* tetragonal GaMnV (space group #107), neutral Va(Ga) center, 27-site supercell, all Δμ = 0 relative to the elemental phases: r²SCAN+SOC energy of formation 2.3 eV
* Cs2Pb2STe2 (space group C2/m): GAM direction-averaged hole mass m_h (harmonic mean) 1.329 mₑ
* orthorhombic Cu2GeS3 (space group #44), Sb(S) center (next to 3 Cu and 1 Ge), on 1 of 15 sublattice sites: r2SCAN substitutional energy 2.1 eV
* rhombohedral FeV3Ti2 (space group #166), neutral Fe(V) center, 24-atom simulation cell: PBEsol density of states within about 0.4 eV of the Fermi energy 0.872 states/eV per atom
* hexagonal InMo4GeC2 (11-20) surface (space group #187), 4.7 Å thin film: r2SCAN WF 4.1 eV
* hexagonal RuSrO3 (space group #194): r2SCAN computed E_gap 0.0 eV [measured: RuSrO3 (Pnma): band gap = 0 eV (a metal, no gap)]
* monoclinic V2NiSe4 (010) surface (space group #12), 8.3 Å thin film: r²SCAN+rVV10 computed E_gap 0.0 eV
* NiSbO2 (space group C2221), neutral Sb vacancy, 32-atom cell: r2SCAN (remark: doubtful: the average over energy may be far from the value at the Fermi level itself, and can even change the other way) density of states within about 0.4 eV of the Fermi energy 0.120 states/eV per atom, spin polarisation near the Fermi level -92.72 %
* tetragonal Co2CaB2N (space group #139): HSE06 density of states within about 0.2 eV of the Fermi energy 0.217 states/eV per atom, spin polarisation near the Fermi level -19.38 %, maximum local spin moment 1.134 μ_B
* rhombohedral Rh3S8 (space group #148), neutral v(S) center (3-fold site), 33-atom simulation cell: BEEF-vdW density of states within about 0.4 eV of the Fermi energy 0.313 states/eV per atom
* tetragonal ZnRh2Ir (100) surface (space group #119), 5.7 Å thin film: rev-vdW-DF2 WF 5.3 eV
* rhombohedral HfMgAs2 (11-20) surface (space group #160), 7.6 Å thin film: PBEsol density of states within about 0.2 eV of the Fermi energy 0.199 states/eV per atom
* orthorhombic AuPd2Ta (space group #69): HSE06 density of states within about 0.4 eV of the Fermi energy 0.468 states/eV per atom, VRH shear modulus G 75.62 GPa, modulus of elasticity (Hill average) 203.8 GPa, Voigt-Reuss-Hill Poisson ratio ν_VRH 0.347, polycrystalline longitudinal elastic wave velocity v_l 4.552 km s⁻¹, isotropic aggregate V_S 2.202 km s⁻¹
* alpha-Sn, Ti(Sn) center, on 1 of 32 sublattice sites: optB88-vdW density of states within about 0.4 eV of the Fermi energy 0.234 states/eV per atom
* trigonal Al2Mg2S2Se3 (space group #164), isolated sheet, 1L: HISS electron affinity 2.7 eV
* monoclinic Ir6MoTa5 (space group #6): MS1 density of states within about 0.4 eV of the Fermi energy 0.681 states/eV per atom